Computed values

PBEsol gives Mo₃Nb (P2/m) a ⟨d_NN⟩ (Nb site, 8-fold coordination) of 2.741 Å.